Within HSE12, the Ce2 N2 Se1 (11-20) surface in P-3m1 (7.8 Å film) (remark: doubtful: it includes the strain energy of another functional's geometry) is found to have a surface energy of 1.01 J/m2.
the Au1 Bi4 Pd1 (010) surface in P2_1/c (13.6 Å film) was studied in hybrid DFT (HSE06) (remark: doubtful: it includes the strain energy of another functional's geometry), where its surface energy equals 0.32 J/m2.
the Mo1 V3 (001) surface in Cmcm (4.3 Å film) was studied in PET-OMat-S (machine-learned potential), where its surface energy equals 2.44 J/m2.
the Ge1 In2 (110) surface in Fm-3m (7.2 Å film) was studied in DFT (PBEsol), where its surface energy equals 0.48 J/m2.
the Al4 Co5 Cr1 (101) surface in P4/mmm (11.1 Å film) was studied in MACE-MPA-0 (machine-learned potential), where its surface energy equals 2.61 J/m2.
Within DFT (r2SCAN), the (010) surface of Cs2ZnSi in Cmcm (19.4 Å film) is found to have a surface energy of 0.39 J/m2.
The (110) surface of AuInSn in F-43m (7.0 Å film) was studied in HSEsol+SOC (remark: doubtful: it includes the strain energy of another functional's geometry), where its surface energy equals 0.75 J/m2.
Within PET-OMat-S (machine-learned potential), the Al5 Co1 Cu4 (010) surface in C2/m (6.0 Å film) is found to have a surface energy of 1.45 J/m2.
the Ag3 Al1 (100) surface in C2/m (6.0 Å film) was studied in DFT (PBEsol), where its surface energy equals 1.22 J/m2.
Within hybrid DFT (HSE06), the (010) surface of Ir2Rh3 in P21/m (3.8 Å film) (remark: doubtful: it includes the strain energy of another functional's geometry) is found to have a surface energy of 2.89 J/m2.
The (010) surface of Ag2HgGeSeTe3 in Cm (4.4 Å film) was studied in PET-MAD-S 1.6 (machine-learned potential), where its surface energy equals 0.34 J/m2.
the cubic barium difluoride (110) surface in Fm-3m (8.7 Å film) was studied in DFT (r2SCAN), where its surface energy equals 0.49 J/m2. Experiment gives BaF2 (Fm-3m) a surface energy of 0.28 J/m² (single crystal, solid-vapour).